- Cu2LuLaO6 (R32, #155), at p = 12 GPa: r²SCAN (V − V0)/V0 -5.513 %
- Sc6RuSe2 (P-62m), at 12 GPa: r²SCAN (V − V0)/V0 -10.89 %
- Co2Ru10Mo3Ta (I4/mmm, #139), at p = 10 GPa: r²SCAN (V − V0)/V0 -2.998 %
- In2Pd4Zr3 (P-3m1, #164), at p = 9 GPa: r²SCAN (V − V0)/V0 -5.708 %